Calculated properties

When Si_Hf defect near the interface between amorphous HfO₂ and the amorphous In₃GaZn₂O₈ beneath it (d = 2.5 Å from interface 1 into a-HfO₂, local coordination 8 × O) is calculated with hybrid DFT (HSE06) (remark: one site in one model; involves a charge at which the stack's own anions bond to each other; not converged with the cell's size; this method missed its lab check), the E(+2/0) − EV, with EV of amorphous In₃GaZn₂O₈ is 1.08 eV, the CTL (+2/0) depth below the a-In₃GaZn₂O₈ CBM is 1.18 eV, the E(+2/0) − EV, with EV of amorphous HfO₂ is 1.52 eV and the CTL (+2/0) depth below the a-HfO₂ CBM is 4.03 eV.

When interstitial O near the interface of amorphous Al2O3 on amorphous In3GaZn2O8 (6.2 Å into the amorphous In3GaZn2O8 from interface 2, bonded to 1 In + 2 O at charge +2, bonded to 2 In + 1 Zn at charge -2) is calculated with DFT (r2SCAN) (remark: one site in one model; a metastable level in HSE06; the glass itself may hold the carrier; the defect moves or rebonds away from this site; not converged with the cell's size; its depth differs with its charge; the same calculation in HSE06 missed its lab check), the E(-1/-2) − EV, with EV of amorphous In₃GaZn₂O₈ is 0.66 eV.